Within r²SCAN+SOC, the Ce2Ru2Al(110) surface in Cmce (film 10.1 angstroms in thickness) is found to have a theoretical band gap of 0.0 eV. S substituting for P (next to 1 P and 3 Pd) in Pd3AuP8 in R-3 (x_S = 6.25%) was studied in r²SCAN, where its lattice constant a equals 8.247 Å, its lattice constant c equals 10.00 Å, its mean distance from the doped site to its 4 nearest neighbours equals 2.412 Å and its change in volume per atom equals 0.755 %. SnSi3CGe3 in R3m was studied in LDA, where its density of states within about 0.2 eV of the Fermi level equals 0.026 states/eV per atom. Y5AgZn2 in Fmmm was studied in BEEF-vdW, where its density of states within about 0.4 eV of the Fermi level equals 1.209 states/eV per atom. Within rev-vdW-DF2, InCl3 in C2/m is found to have a bulk modulus of 16 GPa. Ta substituting for Zr (next to 6 S) in Zr3S3Se2Te in P3m1 (1 in every 12 substituted) was studied in TM, where its density of states within about 0.4 eV of the Fermi level equals 0.325 states/eV per atom. Within PET-OMat-S (machine-learned potential), the NaCd4P3(11-20) surface in R-3m (film 6.5 angstroms in thickness) is found to have a surface energy of 0.5 J/m2. Within optB88-vdW, Cu4GaTe5 in R3m is found to have a theoretical band gap of 0.0 eV. Neutral Al on the Ti site in TiRuNiAl in F-43m (cell size N_atoms = 32) was studied in HSE, where its density of states within about 0.4 eV of the Fermi level equals 0.517 states/eV per atom. Pt substituting for Te in hexagonal gallium(II) telluride (1 in every 16 substituted) was studied in r²SCAN+D3(BJ), where its lattice constant a equals 4.039 Å, its lattice constant c equals 16.68 Å, its mean distance from the doped site to its 3 nearest neighbours equals 2.447 Å and its change in volume per atom equals -3.312 %. the Ca2GaAl2(010) surface in C2/m (film 4.5 angstroms in thickness) was studied in r²SCAN, where its mean distance to the nearest neighbour equals 2.787 Å, its distance between the film's outermost nuclei equals 2.864 Å and its shortest distance between two atoms equals 2.569 Å. Within TM, VFe2S4 in Cm (remark: doubtful: it includes the strain energy of another functional's geometry) is found to have a formation energy of -0.7 eV/atom. Neutral C in an interstitial position in Zr2FePd9 in P4/mmm (cell size N_atoms = 24) was studied in GGA-PBEsol (remark: doubtful: the result may have an error that comes from the set-up or the analysis), where its largest spin moment on one atom equals 2.814 μB. A neutral K vacancy (site 2 of 3) in K3AlO3 in C2/m (28-atom cell) was studied in PBEsol+D3, where its net spin moment of the cell equals 1 μB and its largest spin moment on one atom equals 0.174 μB. the Zr6CuAs2(10-10) surface in P-62m (film 12.8 angstroms in thickness) was studied in r²SCAN, where its mean distance to the nearest neighbour equals 2.728 Å, its distance between the film's outermost nuclei equals 11.15 Å and its shortest distance between two atoms equals 2.598 Å. Mg2PtAl in P63/mmc was studied in GGA-PBEsol (remark: without LO-TO splitting), where its highest zone-center phonon equals 346 cm-1. V2AuS4 in Imm2 was studied in HSE (remark: doubtful: it includes the strain energy of another functional's geometry), where its formation energy equals -0.9 eV/atom. Within r²SCAN, the Ba2PdAu6Si(10-10) surface in R-3m (film 7.6 angstroms in thickness) is found to have a surface energy of 0.7 J/m2. MnCoFe2Pt4Pd2Ni2 in Pm was studied in MACE-MPA-0 (machine-learned potential), where its shear modulus (Hill average) equals 73.24 GPa, its Young's modulus (Hill average) equals 194.3 GPa, its highest zone-centre vibration of the computed cell equals 267.6 cm⁻¹, its energy of mixing from MnCoFe6Pd2Ni2 and MnCoPt6Pd2Ni2 in the Pm structure equals -27.12 meV/atom, its Poisson's ratio (Hill average) equals 0.326 and its longitudinal speed of sound in a polycrystal equals 4.627 km/s. LaYO2 in R-3m was studied in r²SCAN, where its lattice constant a equals 3.856 Å, its lattice constant c equals 19.51 Å, its density equals 5.152 g/cm³, its mean distance to the nearest neighbour equals 2.248 Å and its shortest distance between two atoms equals 2.173 Å. Y substituting for vanadium in Cu3Au-type VPt3 (1 in every 8 substituted) was studied in GGA-PBEsol, where its substitution energy equals -1.7 eV. Within r²SCAN, CaNi3O4 in Pm-3n is found to have a lattice constant a of 5.397 Å. Within GGA-PBEsol, a neutral H interstitial in FeNi6Zn in P4/mmm (32-atom cell) is found to have a largest shift of a host atom of 0.047 Å. Pd3Ag8 in C2/m was studied in LDA, where its density of states within about 0.4 eV of the Fermi level equals 0.274 states/eV per atom.